Calculated properties

Calculations on (benzene)(1,3-cyclohexadiene)ruthenium adsorbed on a full inhibitor layer of (dimethylamino)trimethylsilane (bound by SiMe3(NMe2) + H* → SiC3H9* + C2H7N; 0.7 per nm²) on methylated amorphous SiO2 (a model of SiOCH), with 2.8 Si-CH3 and 1.4 OH per nm² (1.45 nm² cell) with transition-state theory on optB88-vdW//r2SCAN+rVV10 (remark: not checked against measurements; one patch of a glass that a learned potential made; the slab may have a lower form; with estimated vibrations) yield a Arrhenius activation energy of molecular desorption (250 °C) of 0.72 eV, a log10 of the rate constant of molecular desorption in s⁻¹ (150 °C) of 9.3, a log10 of the rate constant of molecular desorption in s⁻¹ (250 °C) of 11.0 and a log10 of the rate constant of molecular desorption in s⁻¹ (350 °C) of 12.1.
Calculations on an O atom (bonded to 1 In, 1 Ga and 2 Zn; 3.23 Å from the defect) at an O vacancy holding two H (charge +2; as one H on metal and a hydroxyl; the missing O was bonded to 1 Ga and 2 Zn; nearest metals Ga at 1.8 Å, Zn at 1.9 Å, Zn at 2.9 Å, Ga at 3.3 Å and Zn at 3.4 Å) in amorphous In-Ga-Zn oxide (In:Ga:Zn = 1:1:4) with HSE06 on r2SCAN geometries (remark: such values missed their lab check; a learned potential made the glass) yield a quadrupole coupling C_Q of ¹⁷O of -3.04 MHz.
With RPBE on r2SCAN geometries, we obtain for Co impurity in Nb$_{4}$N$_{3}$ in I4/mmm (rich limits set by the pure elements or spontaneous vacancies, ignoring other compounds) (remark: not checked against measurements) an equilibrium activation energy of diffusion as an interstitial, from its most stable site (Nb-rich) of 3.63 eV and an equilibrium activation energy of diffusion as an interstitial, from its most stable site (N-rich) of 5.00 eV.
Calculations on Si incorporated on the In sublattice (SiIn) in ZnInGaO$_{4}$ (indium gallium zinc oxide) in R3m (ordered model, charge +1, no free-carrier scattering, 1e20 defects/cm³, averaged over directions) with PBEsol (partly with r2SCAN force constants) + T-matrix and Boltzmann transport (remark: the same calculation in r2SCAN missed its lab check on dopants that give free carriers; the real, disordered material conducts heat much less well) yield a lattice thermal conductivity at 300 K (with only the defect's mass change) of 21.7 W/(m K).